Cmcm TiSi2(021) on Pm-3m PrHg(110)
functional: r2SCAN+rVV10
interfacial work of separation: 2.34 J/m^2
minimum interfacial distance: 2.57 Å
contact potential difference Φ(TiSi₂) − Φ(PrHg): 1.54 eV

tetragonal MoO₂(001) grown on YN(100)
functional: r2SCAN+rVV10
remark: this method failed a lab check: work of separation
interfacial work of separation: 2.13 J/m^2

amorphous Si0.6Ca0.4O1.6 on GaN
functional: r2SCAN with hybrid band edges
remark: a learned potential made the glass
valence band offset (VBO, barrier for holes from GaN into Si₀.₆Ca₀.₄O₁.₆): 1.443 eV

P4/nmm Ta2Se(001) on P-4m2 HgCdTe2(001) [zincblende (100)]
functional: r2SCAN+rVV10
remark: this method failed a lab check: work of separation
interfacial work of separation: 0.37 J/m^2

Ta₂C(0001) contact to HfSiO₄(101)
functional: r2SCAN+rVV10 with HSE06 band edges
remark: this method failed a lab check: a barrier's change between two metals on one substrate
n-type barrier height: 3.01 eV
p-type barrier height: 4.28 eV

amorphous Al0.7Sc0.3O1.29N0.14 on GaN
functional: dielectric-dependent PBE0
remark: a learned potential made the glass
theoretical insulator bandgap Eg: 5.970 eV

Ni3B on BAs(001)
functional: r2SCAN with HSE06 band edges
remark: this method failed its lab check
n-type barrier height: 1.34 eV
p-type barrier height: 0.43 eV

As₂Te₃(100) grown on Ca₂Al₂O₅(110)
functional: r2SCAN+rVV10
interfacial work of separation: 0.31 J/m^2
minimum interfacial distance: 2.71 Å
interface dipole potential: 0.10 eV

V₃Sn(111) contact to RbTmO₂(0001)
functional: r2SCAN+rVV10 with HSE06 band edges
remark: this method failed a lab check: a barrier's change between two metals on one substrate; 4f levels left out
n-type barrier height: 4.33 eV
p-type barrier height: 0.78 eV

Pm-3n Nb3Sn(111) on R-3m Sb2Te3(0001)
functional: r2SCAN+rVV10
minimum interfacial distance: 2.83 Å
interface dipole potential: -1.12 eV

Li/Si(111) Schottky contact
functional: r2SCAN with HSE06 band edges
n-type barrier height: 0.25 eV
p-type barrier height: 0.87 eV

La₂SiO₅(100) grown on YF₃(101)
functional: r2SCAN+rVV10
interfacial work of separation: 1.23 J/m^2
minimum interfacial distance: 2.19 Å
interface dipole potential: -1.56 eV